Simulation summary

amorphous In-Zn oxide (In:Zn = 1:2), Zn atom (neighbours O at 1.91, 1.92 and 1.95 Å; nearest metal In at 2.84 Å; 1.73 Å from the defect) at an O vacancy (charge +1; the missing O was bonded to 2 In and 1 Zn; nearest metals Zn at 1.7 Å, In at 1.8 Å, In at 2.3 Å, In at 3.3 Å and Zn at 3.6 Å) by HSE06 on r2SCAN geometries (remark: a learned potential made the glass; this form is never the stable one in HSE06) → s-channel spin population in the atom's projector augmented-wave sphere 0.031 electrons, p spin population ρ_p inside the atom's PAW sphere 0.051 electrons, local d spin magnetization in the PAW sphere 0.010 electrons
hydroxylated tetragonal SrTiO3(001), SrO-ended, with 3.3 OH that bridge two Sr and 3.3 lattice OH per nm², etch step *Sr + *OH + HBr(g) → *Sr-Br + H2O(g) (HBr turning OH into H2O, with its Br going to Sr), 1.21 nm² cell by r2SCAN+rVV10 (remark: not checked against measurements; the surface is metastable, as it has a lower form) → overall reaction energy, separated reactants to separated products -1.27 eV, reaction energy to the adsorbed products, referenced to the separated reactants, excluding desorption -1.89 eV, energy change on desorption of the gaseous product 0.62 eV
α-cristobalite SiO2(101) with 4.9 single silanols per nm², N atom (in C12H34HfN4; bonded to 2 C and Hf; one of 2 alike) of reacted Hf(NEtMe)4 (turned into C12H34HfN4 (with H2 from the slab, on O)), coverage 0.61 per nm² by r2SCAN ΔSCF on r2SCAN+rVV10 geometries (remark: not checked against measurements; other products may be lower) → N 1s core-level shift relative to N bonded to 2 C and one Hf in gas-phase Hf(NEtMe)4 1.04 eV, initial-state N 1s binding energy shift with respect to N bound to 2 C and Hf in gaseous TEMAH 1.60 eV, screening part of the N 1s CLS (ref. N bonded to 2 C and Hf in TEMAH gas) -0.56 eV
bare Co(0001), ordered monolayer of the alkyne C6H10 (R-C≡CH → RCC* + ½ H2, R = butyl), 5.44 molecules per nm², 2 per cell by rev-vdW-DF2 (remark: this kind of calculation missed its lab check; such changes were mostly too negative) → work-function modification Δϕ due to the coating -1.45 eV
Si0.5Ge0.5(100)-(2×1), with one Cl on each dimer atom, GeH4 adsorbed, 1.22 nm² cell by optB88-vdW//r2SCAN+rVV10 (remark: not checked against measurements; one random arrangement of the alloy) → molecular adsorption energy (negative if bound) -0.20 eV
(10-14) surface of MgCl2, reaction MgH* + Cl* → Mg vacancy + MgHCl(g) at a top Mg atom (originally bonded to 5 Cl), 1.56 nm² surface cell by r2SCAN+rVV10 (remark: not checked against measurements) → ΔE_des of the etch product 2.98 eV
low-density non-crystalline InGaZnO4 (mass density 5.24 g/cm³), O atom (bonded to 2 Ga and 1 Zn; 2.88 Å from the defect) at interstitial H (charge -1; as a hydroxyl; nearest metals In at 2.6 Å, Zn at 2.6 Å, Ga at 3.0 Å, Ga at 3.0 Å and Ga at 3.1 Å) by HSE06 on r2SCAN geometries (remark: such values missed their lab check; a learned potential made the glass; metals trap two of the electrons, and in HSE06 such forms are almost never as stable as charge +1) → ¹⁷O quadrupole coupling constant (C_Q) 5.09 MHz
amorphous GaZnO_x (Ga/Zn = 5/1), Ga atom (bonded to 4 O; to 5 O without the defect; 2.61 Å from the defect) at interstitial H (charge -1; as a hydroxyl; nearest metals Ga at 2.5 Å, Ga at 2.6 Å, Ga at 2.6 Å, Ga at 2.7 Å and Ga at 2.8 Å) by DFT (r2SCAN) (remark: not checked against measurements; a learned potential made the glass; metals trap two of the electrons, and in HSE06 such forms are almost never as stable as charge +1; without the cell's charged background, about 0.2 eV higher per unit of positive charge; with the core hole its sign may differ) → Ga 1s BE shift (initial state only) vs. mean Ga BE of the defect-free film 0.45 eV, defect-induced initial-state shift in the Ga 1s binding energy of the same atom 0.16 eV
gas-phase dissociative ionization e⁻ + c-C4H3F5 → C4H2F5⁺ (SMILES FC1[CH]C(F)(F)C1(F)F) (rearranged) + H + 2 e⁻, parent molecule: 1,1,2,2,3-pentafluorocyclobutane by ωB97M-V//ωB97X-D3(BJ) → thermochemical threshold at 0 K 12.43 eV
elementary step CNH2* + * → CNH* + H* on Al3Ta(110) with Al termination by rev-vdW-DF2 (remark: this method missed its lab check) → transition-state energy relative to the adsorbed reactant 1.19 eV
reaction Cu(dmap)2* → Cu(CH3N(CH3)CH2CH(CH2)O)(dmap)* + H* on Al-terminated θ-CuAl2(001) precovered with 1.1 dmap per nm², 1.83 nm² cell, dmap: 1-dimethylamino-2-propoxide by rev-vdW-DF2 (remark: this method missed its lab check on clean surfaces' barriers; the surface itself rearranges; it binds differently on the clean surface) → TS energy shift, covered minus clean surface, gas-referenced 0.45 eV
fcc Al Σ11[1-10](77-1)/(-5-57) ATGB by RPBE (remark: the same calculation in r2SCAN missed its lab check) → grain-boundary energy, γ_GB 0.409 J/m2
SiH3-SiH3 + H3PO4 reaction in water (Si–Si cleavage, cluster model of Si), 3 additional explicit water molecules, 1 M etchant, direct pathway without adduct formation by DLPNO-CCSD(T)/CBS//B3LYP-D4 plus ωB97M-V/SMD solvation (remark: this method missed its lab check) → overall free-energy barrier ΔG‡ (25 °C, largest climb from the reactants or any earlier minimum) 149.7 kJ/mol, log10 of the pseudo-first-order Eyring rate constant per bond in s⁻¹ at 25 °C and 1 mol/L etchant -13.4
gas-phase reaction AsH2(hmds) → AsH + SiMe3(NHSiMe3), hmds: bis(trimethylsilyl)amido by PBE0-D3(BJ) → imaginary frequency of the transition state (absolute value) 1497 1/cm, As···H separation in the TS structure for the bond undergoing scission 1.632 angstrom, As···N separation in the TS structure for the bond undergoing scission 2.081 angstrom, r‡(N···H), forming 1.383 angstrom
Cu (Fm-3m), N migration by the interstitial mechanism by PBEsol on rescaled r2SCAN geometries (remark: the same calculation in r2SCAN missed its lab check on diffusivities) → activation barrier for 3D migration neglecting zero-point vibrational energy 1.10 eV, ZPE-corrected 3D migration barrier (ZPE from r2SCAN) 1.07 eV
magnesium substituting for aluminum at the 180-degree domain wall on (21-30) in wurtzite AlN, IDB*-type domain wall, kink period 2½ cells, stepping by propagation of existing kinks, biaxially strained -2% normal to the polar direction, charge -1, one defect for every 81 Å² of wall by PBEsol on r2SCAN+rVV10 geometries (remark: not checked against measurements; uncorrected for its images' field, which can attract the wall) → energy difference between the two domains (absolute value) 0.000 eV
anatase TiO2, Cu interstitial by r2SCAN with HSE06 band edges (remark: a lower state may be missing; less sure for a partly filled d or f shell; the host's gap is unsure) → ε(3+/2+) − E_v 1.50 eV, E_c − ε(3+/2+) 2.13 eV, ε(2+/+) − E_v 2.73 eV, E_c − ε(2+/+) 0.90 eV
oxygen vacancy (V_O) in the vicinity of the SiO2/Si(001) interface, 0.6 Å deep in the a-SiO2 layer measured from interface 2, bonded to 2 Si by hybrid DFT (HSE06) (remark: one site in one model; this method missed its lab check) → U_eff (q = +1) -1.37 eV
solid Ti(C9H7)(NMe2)Cl2 (C9H7 has SMILES c1cc[c-]2cccc2c1), molecular crystal, space group P212121, 4 formula units per primitive cell by rev-vdW-DF2 → shortest non-bonded Ti...C distance between molecules 4.23 angstrom
Mo(110) with adsorbed Mo(C6H6)(CO) by rev-vdW-DF2 (remark: close to its periodic image, so may depend on the cell's size) → shortest molybdenum-molybdenum bond from adsorbate to surface 2.43 angstrom, shortest C-Mo distance (adsorbate C, surface Mo) 2.13 angstrom, shortest O-Mo distance (adsorbate O, surface Mo) 2.10 angstrom, r_max(C–C), adsorbate-internal bonds 1.48 angstrom, maximum Mo-C bond length within the adsorbate 2.43 angstrom, molybdenum–hydrogen bond length in the adsorbate 2.09 angstrom
hydrogenated amorphous silicon carbide (SiC:H) with 42% H (modelled as Si40C44H60), one N2 molecule, at one cell's bottleneck, in a ring of 9 Si and 9 C atoms, centred 1.51 Å from the nearest atom of the undisturbed glass, closest contact N to H 1.86 Å by r2SCAN+rVV10 (remark: not checked against measurements; the glass is a bond-switching model; the top is approximate, as no saddle converged) → permeation barrier (highest point on the lowest-barrier path through the glass, relative to the free gas) 1.97 eV, E_TS − E_min for diffusion (TS: highest point of the easiest path through the glass, min: lowest-energy site) 2.29 eV, zero-point energy correction to the permeation barrier 0.06 eV
unsupported (101) nanosheet comprising 3 cationic layers of m-ZrO2 (P21/c), nothing adsorbed on either face by r2SCAN+rVV10 (remark: the same calculation in HSE06 missed its lab check; it may have no barrier to the lower form; only metastable; the k-mesh can miss a band edge) → ionization energy from the bulk VBM averaged over both surfaces 7.56 eV
wurtzite AlN (P63mc), W on Al's site by hybrid DFT (HSE06) → full width at half maximum of the emission band at 300 K for electron capture at charge +2 0.69 eV
Mn at a (11-21)[1-100] STGB in hcp Ru, Ru-site substitution, solute areal density 1.19 nm⁻² by DFT-PBEsol → Mn impurity moment 2.25 μB
OH-terminated wz-CoO(0001), 5.7 bridge-bonded OH per nm², a model for cobalt's native oxide, reaction OH* + BuPO3H2 → O2P(OH)Bu* + H2O (BuPO3H2 = butylphosphonic acid), 1.40 nm² periodic slab, gas held at 10 Pa by transition-state theory on r2SCAN+rVV10 (remark: not checked against measurements; an upper limit; with estimated vibrations) → −k_B d ln k_des/d(1/T) of the gaseous product at 250 °C 1.30 eV, lg(A/s⁻¹), desorption of the gaseous product, T = 250 °C 16.0, decadic logarithm of the rate constant for release of the gaseous product from the surface in s⁻¹ at 250 °C 3.4
AlH2F on the Al-terminated (100) surface of RuAl by rev-vdW-DF2 → shortest aluminum-aluminum bond from adsorbate to surface 2.58 angstrom, shortest Al-Ru distance (adsorbate Al, surface Ru) 2.60 angstrom, shortest F-Al distance (adsorbate F, surface Al) 1.88 angstrom, shortest H-Al distance (adsorbate H, surface Al) 1.77 angstrom, aluminum–fluorine bond length in the adsorbate 1.84 angstrom, maximum Al-H bond length within the adsorbate 1.75 angstrom
amorphous In-Ga oxide (In:Ga = 1:5), Ga atom (bonded to 4 O; 3.81 Å from the defect) at an O vacancy (charge 0; the missing O was bonded to 4 Ga; nearest metals Ga at 1.3 Å, Ga at 1.6 Å, Ga at 2.3 Å, Ga at 2.3 Å and Ga at 3.4 Å) by DFT (r2SCAN) (remark: such values missed their lab check; a learned potential made the glass) → ⁷¹Ga C_Q 22.4 MHz, EFG tensor asymmetry 0.69
amorphous In-Ga-Zn oxide (In:Ga:Zn = 10:1:1), In atom (bonded to 6 O; to 5 O without the defect; 3.97 Å from the defect) at interstitial H (charge -1; as a hydroxyl; nearest metals In at 2.4 Å, In at 2.5 Å, In at 2.6 Å, In at 2.7 Å and In at 2.9 Å) by HSE06 on r2SCAN geometries (remark: such values missed their lab check, which had only other elements; a learned potential made the glass; the structure isn't a minimum in HSE06; it may ionize in a larger cell; metals trap two of the electrons, and in HSE06 such forms are almost never as stable as charge +1; includes a lasting rearrangement of the glass) → ¹¹⁵In NMR quadrupolar coupling parameter C_Q 132 MHz
the aqueous cleavage of the Si-N bond of Si(OH)2F-NHSiH3 (a cluster model of silicon nitride) by H3PO4, 3 further explicit waters, etchant at 1 mol/L, associative path by ωB97M-V/SMD//B3LYP-D4 (remark: this method missed its lab check) → E_elec(PC) rel. to isolated reactants -105.6 kJ/mol
monoclinic Ga2O3, Al replacing Ga adjacent to interstitial O, charge +1, spin 1/2, on the Ga site with 6 O at a mean 2.00 Å, about C1 symmetry, nucleus: O with 1 O at 1.31 Å and 1 Al at 1.91 Å, part of the defect and with the most spin by DD-PBE0 on HSE06 geometries → a_iso(¹⁷O) -49.3 MHz, ¹⁷O axial hyperfine parameter b with A∥ = a + 2b -93.5 MHz, quadrupolar coupling constant χ of oxygen-17 14.9 MHz, spin density integrated over the atom's Voronoi cell 0.515 electrons
lone Hf atom on free-standing graphene with a 4-vacancy cluster comprising one C site and its three adjacent sites by HSE06+rVV10 on r2SCAN+rVV10 geometries (remark: not checked against measurements; leaving the opening costs more) → barrier to cross the sheet from its landing position 0.26 eV
gas-phase ion-pair formation e⁻ + HfCl3(OMe) → HfCl3⁻ + OCH3⁺ (rearranged) + e⁻ by CCSD(T)//ωB97X-D3(BJ) (remark: not checked against measurements) → thermochemical threshold at 0 K 11.14 eV